formula	space group	case	method	calculated smallest direct gap [eV]
Al3In2P4Sb	Cm	(010) surface, film thickness 8.2 Å	HISS	2.267
InAgSTe	Cc	(010) surface, film thickness 4.3 Å	r2SCAN	2.236
Sc2YN3	P21/m	(100) surface, film thickness 5.6 Å	HISS	1.454
CdSnZn2Te4	I-4	-	r2SCAN	1.530